{"compound": "Ba3MnN3", "space_group": "P63/m", "system": "(0001) surface, 10.9 Å film", "method": "r²SCAN", "electron work function [eV]": 2.5}
{"compound": "rhombohedral ScInTe2 (11-20)", "space_group": "R-3m, no. 166", "system": "10.4 Å thick film", "method": "r²SCAN", "surface energy [J m⁻²]": 0.5}
{"compound": "trigonal WMoAs2Br2", "space_group": "P3m1, no. 156", "system": "neutral point defect Mo_W, periodic cell with 24 atoms", "method": "rev-vdW-DF2", "computed largest E_g near the Fermi energy [eV]": 0.497, "computed HOMO-LUMO gap [eV]": 0.497}
{"compound": "hexagonal Nb4InSiC2", "space_group": "P-6m2, no. 187", "system": "neutral point defect Nb_i, periodic cell with 32 atoms", "method": "r2SCAN+SOC", "mean density of states in a window of roughly ±0.4 eV centred on E_F [states/eV per atom]": 0.400}